DFT results

r²SCAN+rVV10 run on Cs3ReCl8 (space group P63mc) finished: average volume per atom = 31.8 Å3/atom
r²SCAN+U run on rhombohedral CaCrTi(PO4)3 (space group R3c, rhombohedral) finished: K/G = 2.11, P-wave velocity VP = 8.60 km s⁻¹, shear-wave speed cs = 4.63 km s⁻¹, average elastic wave velocity vm = 5.17 km s⁻¹, Debye temperature θD = 661 K, κL,min = 1.8 W m⁻¹ K⁻¹
r2SCAN run on orthorhombic KGa (space group Pnma, orthorhombic) finished: ε2^inter(3 eV) = 6.7, ε2^inter(5 eV) = 2.4
r2SCAN run on LiCa2Pd3 (space group R-3m) finished: absolute value of the nuclear quadrupole coupling constant of calcium = 0.459 MHz, max. NQR freq. (Ca) = 0.098 MHz, Pd-site Vzz = 12.0 ×10²¹ V/m², EFG asymmetry parameter η at the Pd site = 0.98, absolute value of the nuclear quadrupole coupling constant of palladium = 192 MHz, max. NQR freq. (Pd) = 51.0 MHz
r²SCAN+rVV10 run on Ca9Sb3N2 (space group P-3m1) finished: minimum Ca–N interatomic distance = 2.34 Å, minimum Ca–Sb interatomic distance = 3.43 Å
r2SCAN run on tetragonal La2MnIr4Ga3 (space group P-4m2, tetragonal) finished: relative change in magnetic moment per unit volumetric strain, (dM/M)/(dV/V) = 0.49, bulk modulus = 139 GPa
HSE06 run on monoclinic AgCu2F8 (space group P21/c, monoclinic) finished: computed VBM–CBM gap = 2.57 eV
r2SCAN run on CaScAgSn (space group F-43m) finished: bulk modulus K = 61 GPa